Simulation summary

Q: What does r2SCAN give for Ta₂Co₃Si (Cmcm)?
A: The cell volume per atom is 12.5 Å³ per atom.

Task: estimate the r2SCAN result for KAl₂TaO₆ (C2/m).
Answer: cell volume per atom 10.9 Å³ per atom

Q: What does r2SCAN give for NiB₈ (P-1)?
A: The cell volume per atom is 7.7 Å³ per atom.

Task: estimate the rev-vdW-DF2 result for SiNBr (Pbca).
Answer: cell volume per atom 19.1 Å³ per atom